First-principles data

According to HSE06+D3(BJ), AgH2N (space group P-421m, no. 113) has a formation energy of 0.19 eV per atom.

According to AM05, Ta2W3Ti4 (space group P-3m1, no. 164) has a formation energy of 0.07 eV per atom.

At the LDA level, Cs2TeS2 (space group Cmc21, no. 36) shows a formation energy of -0.94 eV per atom.

According to LDA, SrAlInSnO6 (space group R3) has a formation energy of -2.56 eV per atom.

According to PET-OMat-S (machine-learned potential), RuMoCN (space group Amm2, no. 38) has a formation energy of 0.12 eV per atom.

According to HSE06, NiAlSb (space group F-43m) has a formation energy of -0.43 eV per atom.

At the MS0 level, Y3GaAlSb5 (space group R3m) (remark: doubtful: it includes the strain energy of another functional's geometry) shows a formation energy of -0.39 eV per atom.

At the r2SCAN level, NbInGa (space group Cmcm, no. 63) shows a formation energy of -0.18 eV per atom.

At the PBEsol level, YSH (space group P63/mmc, no. 194) shows a formation energy of -1.65 eV per atom.

According to PET-OMat-S (machine-learned potential), Al2In (space group C2/m, no. 12) has a formation energy of 0.15 eV per atom.

According to r2SCAN, Ca4Zn (space group I4/mmm) has a formation energy of -0.09 eV per atom.

According to PET-OMat-S (machine-learned potential), In2AlPSb2 (space group Cm) has a formation energy of -0.18 eV per atom.

At the r2SCAN level, CaCu5Si (space group P4/mmm) shows a formation energy of 0.15 eV per atom.

According to SOGGA, CdGa4As4Te (space group R3m, no. 160) has a formation energy of -0.23 eV per atom.

According to PET-MAD-S 1.6 (machine-learned potential), A15 V3Ir (space group Pm-3n, no. 223) has a formation energy of -0.55 eV per atom.

At the HSE06 level, ordered PbSi0.5Ge2.5 (space group Cm, no. 8) shows a formation energy of 0.22 eV per atom.

According to r2SCAN, WMoIrPt (space group Pmmm) has a formation energy of -0.28 eV per atom.

At the SCAN level, SrAuAs (space group P-6m2) (remark: doubtful: it includes the strain energy of another functional's geometry) shows a formation energy of -1.13 eV per atom.

According to AM05, Mg3Ag2Zn (space group Cmmm) (remark: doubtful: it includes the strain energy of another functional's geometry) has a formation energy of -0.18 eV per atom.

At the r2SCAN+D3(BJ) level, Mo3S5Te (space group Cm, no. 8) shows a formation energy of -0.93 eV per atom.

At the r2SCAN level, MoNi (space group P21/m, no. 11) shows a formation energy of 0.00 eV per atom.

At the r2SCAN level, CsAcOSe (space group R3m, no. 160) shows a formation energy of -2.31 eV per atom.

According to HSE06, BaNi2Pb2O7 (space group I4/mmm, no. 139) (remark: not the ground state) has a formation energy of -1.30 eV per atom.

According to HSE06, SrYO4 (space group Cm) has a formation energy of -2.26 eV per atom.

According to OFR2, B7PSb6 (space group I-4m2) (remark: doubtful: it includes the strain energy of another functional's geometry) has a formation energy of 0.25 eV per atom.

According to HSE06, YScCuAg (space group F-43m) (remark: doubtful: it includes the strain energy of another functional's geometry) has a formation energy of -0.25 eV per atom.

At the r2SCAN level, Ta2NbV3C3 (space group P3m1, no. 156) shows a formation energy of -0.59 eV per atom.

According to r2SCAN+rVV10, VPbO2 (space group R-3m, no. 166) has a formation energy of -1.88 eV per atom.

According to HSE06, WTiGeSi3 (space group P4/mmm) has a formation energy of -0.32 eV per atom.

At the r2SCAN level, Zn4S2SeTe (space group Amm2, no. 38) shows a formation energy of -0.80 eV per atom.

According to PBEsol, Cs2MgICl3 (space group Immm, no. 71) has a formation energy of -1.84 eV per atom.

At the LDA level, Rh2PtIn (space group I4/mmm, no. 139) shows a formation energy of -0.21 eV per atom.